r²SCAN with HSE06 band edges run on BaZnO₂ (#152), Al(Zn) defect finished: (+/0) donor level below the conduction band = 0.03 eV